DFT results

CsKNaAu3Bi2 (space group R3m) was studied in r2SCAN+SOC, where its energy of mixing from CsNa2Au3Bi2 and CsK2Au3Bi2 in the R-3m structure equals 13.19 meV/atom.
Within HSE, PbSi$_{3}$C$_{3}$Sn (space group Pm, no. 6) (-2% equibiaxial strain in (001)) is found to have a theoretical band gap of 0.00 eV.
SiSn (space group Pnnm) was studied in TASK, where its theoretical smallest direct gap equals 0.770 eV.
Within PBEsol+D3(BJ), germanium diselenide (space group C222, no. 21) is found to have a density of states within about 0.2 eV of the Fermi level of 0.252 states/eV per atom and a mean Fermi velocity of 2.856 10⁵ m/s.
Within WC, WPt$_{5}$ (space group P$\bar{6}$2m, no. 189) (pressure: 6 GPa) is found to have a density of states within about 0.2 eV of the Fermi level of 1.054 states/eV per atom.
RhNi2Mg3 (space group P4/mmm) was studied in HSE, where its volume equals 14.1 Å³ per atom.
Within HSE, Rh2FeAl (space group P4/mmm) is found to have a bulk modulus of 213 GPa.
Ca$_{2}$CdO$_{3}$ (space group Immm, no. 71) was studied in DFT-LDA (remark: without LO-TO splitting), where its highest zone-center phonon frequency equals 746 cm⁻¹.